DFT results

the third intermediate in the aqueous cleavage of the Si-O bond of SiF3-OSiH3 (a cluster model of SiO2) by water, 2 further explicit waters, in pure water, associative path; at this point: adduct | ωB97M-V/SMD//B3LYP-D4 | Wiberg bond index of the Si–O bond to the leaving group: 0.42 | central Si atomic charge (IAO): 2.03 e | IAO partial charge of the leaving oxygen atom: -0.86 e
amorphous In-Ga oxide (In:Ga = 3:1), O atom (bonded to 3 In and 1 Ga; 3.99 Å from the defect) at an O vacancy (charge +2; the missing O was bonded to 3 In and 1 Ga; nearest metals In at 2.0 Å, In at 2.0 Å, Ga at 2.2 Å, In at 2.6 Å and Ga at 3.7 Å) | r2SCAN meta-GGA (remark: not checked against measurements; a learned potential made the glass; without the cell's charged background, about 0.2 eV higher per unit of positive charge; with the core hole its sign may differ) | initial-state contribution to the O 1s binding energy shift from the average over O atoms in the defect-free film: -0.08 eV | ΔEB(O 1s, initial state) with respect to the same site in the defect-free cell: 0.17 eV
O* on Ru(10-15) with 8.9 pre-adsorbed O* per nm², supercell area of 1.35 nm² | rev-vdW-DF2 (remark: the layer rearranges into a higher form than its reference, and a lower one may exist; the search may have missed a lower arrangement of the layer) | work function shift upon adsorption: -0.06 eV | highest unscaled harmonic adsorbate frequency ω_max: 611 cm⁻¹
amorphous phase of In-Ga-Zn-O with 5:1:6 cation stoichiometry, O atom (neighbours Zn at 2.00 Å (which has 5 O), In at 2.11 Å (6 O), In at 2.15 Å (5 O), In at 2.28 Å (6 O)), quenched, defect-free, sample ID 5 | r2SCAN meta-GGA (remark: not checked against measurements; a learned potential made the glass) | initial-state contribution to the O 1s binding energy shift from the average over O atoms in the defect-free film: -0.38 eV
α-cristobalite SiO2(101) surface with a single-silanol density of 4.9 nm⁻², reaction O-Ni(C5H5)* + H2O + H2O → O-Ni(OH)* + CpH + H2O (co-reactant's ligand exchange; following O-H* + NiCp2 → O-Ni(C5H5)* + CpH; the grafted Ni is bonded to one O of the surface), 1.63 nm² supercell | r2SCAN+rVV10 | QTAIM (Bader) charge of the reacting Ni atom at the transition state: 0.94 e
antipolar o-Hf0.5Zr0.5O2 (Pbca) with 6.25% Al cation substitution compensated by 1.56% vacancies on the O sublattice, +1% biaxial strain relative to the polar phase's (001) plane, lowest-energy orientation for this phase, one Hf15Zr15Al2O63 SQS cell | HSE06 on r2SCAN+rVV10 geometries (remark: not checked against measurements) | theoretical E_gap (counting any defect levels): 5.29 eV
RuCp2 adsorbed on Ge(111), with one Cl on each top Ge atom, undissociated, 0.80 molecules/nm² | r2SCAN+rVV10 (remark: the gap nearly closes, so it's sensitive to the cell and method) | deformation energy of the surface: 0.00 eV | adsorbate preparation energy: 0.01 eV | interaction energy between the distorted adsorbate and distorted surface: -0.49 eV | nonlocal dispersion contribution to the adsorption energy: -0.34 eV
gas-phase dissociative electron attachment e⁻ + SeMe(OSiMe3) → SeMe + OSiMe3⁻ | B2GP-PLYP-D3(BJ)//ωB97X-D3(BJ) (remark: not checked against measurements) | reaction threshold energy from thermochemistry at 0 K: -0.13 eV
GaAs, v_As–Si_Ga center, global-minimum configuration found for each charge state | r2SCAN meta-GGA | relaxation volume ΔV_rel of the 0 charge state: -16.9 Å^3 | lower bound over defect orientations of the formation energy change per unit tensile biaxial strain in the (001) plane, defect charge 0: 42 meV/% | maximum dE_f/dε over defect orientations for biaxial tensile strain in the (001) plane, charge state 0: 178 meV/% | minimum ∂E_form/∂ε over orientations, uniaxial tension along [110] with lateral relaxation, charge state 0: -6 meV/% | strain derivative of the defect formation energy for uniaxial stress along [110] (tensile strain positive), charge state 0, maximum over defect orientations: 160 meV/%
monoclinic ZrO2 (P21/c), Al on Zr's site next to Sr on Zr's site, charge -3, atom: Sr with 7 O at 2.30 to 2.57 Å, part of the defect | HSE06 ΔSCF on r2SCAN geometries (remark: such values missed their lab check, which had only other elements) | Sr 3d core-level shift with respect to Sr_Zr in the -2 charge state: 0.22 eV
O vacancy capturing one H in amorphous Sn-Zn-O (Sn:Zn = 2:1), site-averaged value | HSE06 hybrid DFT (remark: a learned potential made the glass; not checked against measurements; leaves out levels buried in the valence band, so may be too shallow; some of its traps are shallow in r2SCAN, and may ionise in a larger cell) | occupied Kohn–Sham defect level relative to the CBM, q = -1: -0.79 eV
baddeleyite-type HfO2, Cu_i–In_Hf center, charge +1, spin 1/2, about C1 symmetry, nucleus: Cu with 4 O at 1.90 to 1.93 Å, 1 In at 2.51 Å and 1 Hf at 2.58 Å, part of the defect and with the most spin | DD-PBE0 on HSE06 geometries (remark: not checked against measurements) | ⁶³Cu quadrupole coupling constant CQ: 21.9 MHz
bare bixbyite Y2O3(111), reaction Y* + 3 CH3OH(g) → Y vacancy holding 3 H + Y(OCH3)3(g) at a top Y atom (originally bonded to 5 O), 1.94 nm² cell | rev-vdW-DF2//r2SCAN+rVV10 (remark: r2SCAN+rVV10 missed its lab check on which materials etch) | overall reaction energy per atom removed: 1.36 eV
C (Fd-3m), Si on C's site next to a vacancy of C, net spin 1 μB at charge -1 and 0 μB at charge -2 | DD-r2SCAN (remark: such values missed their lab check) | free-to-bound emission linewidth at 0 K (electron capture in charge state -1): 0.22 eV | emission FWHM at 0 K for hole capture in charge state -2: 0.21 eV
clean rutile TiO2(110), N atom (in H3N2; bonded to 2 H and N, and to Ti of the surface) of the adsorbed product of the step N2H4 → NHNH2* + H* (N2H4 dissociates at a bond to H), adsorbate coverage of 0.87 per nm² | HSE06 ΔSCF on r2SCAN+rVV10 geometries (remark: the product may have lower forms) | EB(N 1s) (adsorbate-free surface E_vac = 0, calibrated to one experimental line): 406.49 eV
amorphous phase of In-Ga-Zn-O with 1:4:1 cation stoichiometry, In atom (bonded to 6 O; 3.66 Å from the defect) at an O vacancy (charge 0; the missing O was bonded to 2 Ga and 1 Zn; nearest metals Ga at 1.5 Å, Ga at 1.6 Å, Zn at 2.2 Å, Zn at 3.6 Å and Zn at 3.6 Å) | HSE06 on r2SCAN geometries (remark: such values missed their lab check, which had only other elements; a learned potential made the glass) | ¹¹⁵In NQCC (C_Q): -105 MHz
the gas-phase protolysis SnCl3I + HI → SnCl2I2 + HCl | ωB97X-D3(BJ) | d(Sn-Cl) for the reacting bond of reactant 1: 2.28 Å | Mayer bond order of the first reactant's reacting tin–chlorine bond: 1.03 | Sn partial charge in the first reactant (Hirshfeld scheme): 0.49 e | H–I bond length (reacting bond, second reactant): 1.61 Å | H–I Mayer bond order in the second reactant (reacting bond): 0.99
H interstitial near the interface of pseudomorphic Al0.25Ga0.75As with GaAs(001), 2.8 Å into the Al0.25Ga0.75As from interface 1, bonded to 1 As + 1 Ga at charge +1, bonded to 1 Al at charge -1 | r2SCAN meta-GGA (remark: one site in one model; its depth differs with its charge; the same calculation in HSE06 missed its lab check) | thermodynamic charge-state transition energy (+1/-1) from the valence band top of GaAs: 0.45 eV
the reaction Ir(CH2CHCH2)(CO)3(g) + 17/4 O2(g) → Ir(s) + 3 CO2(g) + 3 CO(g) + 5/2 H2O(g) | rev-vdW-DF2 (remark: this method missed its lab check, putting depositions too far uphill) | reaction energy (electronic): -16.11 eV | reaction free energy at 200 °C with each gas at 1 bar: -18.16 eV | reaction free energy at 300 °C with each gas at 1 bar: -18.57 eV | reaction free energy at 400 °C with each gas at 1 bar: -18.99 eV
4H-SiC (No. 186), v_C–Cl_C center, 4H, q = +2, C1 defect symmetry | HSE06 at r2SCAN's lattice | mean Cl–Si distance (defect Cl to 3 Si neighbours): 2.254 Å
InGaZnO4 (P2/m), Li on Zn's site next to W on In's site, Ga and Zn ordered in rows, charge +1, spin 1/2, on the In site with 6 O at a mean 2.19 Å, about C1 symmetry, nucleus: In with 6 O at 2.13 to 2.29 Å, 3.34 Å from the atom with the most spin | PBEsol on HSE06 geometries (remark: sensitive to the k-mesh; the isotropic part lacks core polarization) | Fermi contact hyperfine parameter a of ¹¹⁵In: 738 MHz | ¹¹⁵In dipolar hyperfine coupling T (A∥ = A_iso + 2T): 6.42 MHz
(O2)_i in a-GaZnO (Ga:Zn = 5:1), adjacent to a void, where the charge 0 state is a triplet O2 molecule with no metal bound to either O | r2SCAN meta-GGA (remark: a learned potential made the glass; not checked against measurements, and a related check on crystals missed; one site in one model) | effective U of the defect: 0.29 eV
Si4O5N2 in the amorphous state, reaction Si-N + HBr → Si-Br + H-N of one molecule with one Si-N bond, one representative 1.73 Å bond, attacked Si coordinated by 2 O and 2 N, leaving N by 3 Si at 107° and 129° to that bond | rev-vdW-DF2 on r2SCAN+rVV10 geometries (remark: barely checked against measurements; a learned potential made the glass; probably about 0.2 eV too low, to judge by coupled cluster on molecules; the highest of 2 saddles; the attacked bond doesn't fully break) | ETS (vs. free gas + empty glass): 1.67 eV | barrier to reaction from the molecule's energetically most favourable state beside the bond: 2.06 eV
originally adsorbate-free Si(111) in the (2×2) adatom/rest-atom reconstruction, with 3.9 F nm⁻² added by adsorption, 1.53 nm² supercell | r2SCAN+rVV10 (remark: this method missed its lab check on level shifts) | surface-modification-induced change in vacuum level relative to the electrostatic potential at the slab center: 0.66 eV
(N2)_i in a-GaZnO (Ga:Zn = 1:1), EC − EF = 0 eV, reference: N2(g) | r2SCAN meta-GGA (remark: a learned potential made the glass; not checked against measurements; without dispersion) | σ(E_f) across void-adjacent sites for q = 0: 0.30 eV
Ti atom inserted into amorphous Ga2O3, EF − E_VBM = Eg/2 | PBEsol on r2SCAN geometries (remark: not checked against measurements; a learned potential made the glass) | most stable charge state: 4 e
SiH3 adsorbed on Si-terminated IrSi(011) (axes b < a < c) precovered with 2.5 CH2CHCH2 per nm², supercell area of 1.57 nm² | rev-vdW-DF2 | Bader charge on the adsorbate (net): 0.51 e | work function shift upon adsorption: -0.01 eV | highest unscaled harmonic adsorbate frequency ω_max: 2106 cm⁻¹
polar orthorhombic (Pca21) Hf0.25Zr0.75O2 with Y on 6.25% of the cation sites and compensating vacancies on 1.56% of the O sites, stress-free, one quasi-random Zr23Hf7Y2O63 cell, uniform polarization reversal with the polar and spacer layers swapping roles | HSE06 on r2SCAN+rVV10 geometries | theoretical E_gap (at the transition state): 5.23 eV
NiSi (No. 62), randomly distributed substitutional F on Si sites, c = 12.0/100 per lattice site, or 24% relative to Si sites only | DFT (PBEsol) (remark: the lattice partly rebuilt itself on relaxing; a cell changed shape, which a film might not allow; not fully relaxed) | atomic RMSD from ideal lattice sites: 0.38 Å | largest principal strain against the perfect crystal at equal volume, in any cell, uncertain by up to 2 points: 7.3 %
HfZrO4 (No. 7), N_O–La_Zr center, polar orthorhombic phase, Hf and Zr in alternate (001) planes, charge 0, on the O site with 2 Zr at 2.04 to 2.16 Å and 1 Hf at 2.13 Å, atom: N with 1 O at 1.54 Å, 2 Zr at 2.12 to 2.82 Å, 1 Hf at 2.14 Å and 1 La at 2.44 Å, part of the defect | r2SCAN ΔSCF (remark: such values missed their lab check) | N 1s core-level shift with respect to N_O in the -1 charge state: 2.73 eV | N 1s BE shift due to initial-state effects, relative to the N-on-O defect at q = -1: 2.46 eV | final-state screening term in ΔEB(N 1s) relative to N_O(q = -1): 0.27 eV
ZnO, v_O–Si_Zn center, total magnetization (μB): 1 for q = +3, 0 for q = +2 | HSE06 hybrid DFT (remark: one charge is never the lowest (negative U); the pair isn't bound at some charges; such values missed their lab check) | structural relaxation energy of the q = +3 state from the atomic positions of the q = +2 state: 1.02 eV | Huang–Rhys factor on the q = +3 potential energy surface, starting from the q = +2 structure: 55 | effective phonon frequency ħΩ for charge state +3 in the +3/+2 configuration coordinate diagram: 16 meV | structural relaxation energy of the q = +2 state from the atomic positions of the q = +3 state: 0.93 eV | Huang–Rhys factor on the q = +2 potential energy surface, starting from the q = +3 structure: 36 | effective phonon frequency ħΩ for charge state +2 in the +3/+2 configuration coordinate diagram: 22 meV
gas-phase ligand-exchange reaction RhCl3 + SiH2I2 → RhCl2I + SiH2ClI | ωB97M-V//ωB97X-D3(BJ) (remark: not checked against measurements; a ground state's spin is unsure; a lower saddle may exist) | activation enthalpy at 298 K relative to the separated reactants on the triplet surface: -30.5 kJ mol⁻¹